crystal, symmetry, theory, volume per atom [Å^3/atom]
Cr5 Pb1, Cmmm, MACE-MPA-0 (machine-learned potential), 14.0
Se4 Te1 Zn5, I-4m2, DFT-PBEsol, 23.4
B4 Pt1 Rh3, C222, PET-OMat-S (machine-learned potential), 13.2
Sb2 Se1, P4/nmm, rev-vdW-DF2, 28.6